DFT results

c-Si, Cu_{Si}, in its lowest form at each charge
functional: HSE
remark: a charge isn't stable at this strain
formation energy shift for q = -2 at EF = EV under -2% in-plane biaxial strain on (001), energetically preferred orientation: -344 meV
formation energy shift for q = -2 at EF = EV under +2% in-plane biaxial strain on (001), energetically preferred orientation: -453 meV